DFT results

According to rev-vdW-DF2, an adlayer of OH on Al-terminated θ-CuAl2(001) (1.46 nm² cell) (remark: not checked against measurements; the surface itself rearranges) has a mean reaction energy per adsorbate for forming the adlayer from H$_2$O(g) and H$_2$(g), at 10.9 nm⁻² of -1.60 eV. At the ωB97M-V//ωB97X-D3(BJ) level, the gas-phase dissociative electron attachment e⁻ + SH(NEtMe) → S(NEtMe) + H⁻ (remark: not checked against measurements) shows a thermodynamic energy threshold E$_{thr}$ at 0 K of 2.15 eV.